r2SCAN meta-GGA gives a (113)-oriented tetragonal Al$_{5}$Zr$_{2}$Si surface (P-4m2, No. 115) a surface energy of 1.67 J m-2.
r2SCAN meta-GGA gives a (130)-oriented orthorhombic GeBrF surface (Pna2$_{1}$, No. 33) a surface energy of 0.10 J m-2.
r2SCAN meta-GGA predicts that the (01-18) surface of DyGaO3 (R3m) (remark: may be polar) has a surface energy of 1.33 J m-2.
r2SCAN meta-GGA predicts that a (110)-oriented cubic Zn$_{2}$MgSc surface (Fm-3m, No. 225) has a surface energy of 1.32 J m-2.
r2SCAN meta-GGA gives the (001) surface of Fe2Sn3Sb (Fmm2) a surface energy of 0.58 J m-2.
DFT (PBEsol) predicts that the (212) surface of MgCoIn2 (P42/mnm) (no spin) has a surface energy of 1.16 J m-2.
r2SCAN meta-GGA predicts that a (010)-oriented cotunnite-type zirconia surface has a surface energy of 1.41 J m-2. When ZrO2 (amorphous) is measured, the mean surface energy is 0.5 J/m² (surface in air, drop solution calorimetry).
r²SCAN+rVV10 gives the (001) surface of BeIn2GeN4 (I-4) (remark: may be polar) a surface energy of 2.45 J m-2.